TaIrNi2 (P4/mmm) by r2SCAN -> density 15.60 g/cm³, mean distance to the nearest neighbour 2.631 Å, lattice constant a 3.721 Å, lattice constant c 3.773 Å, mean distance from the Ir site to its 12 nearest neighbours 2.643 Å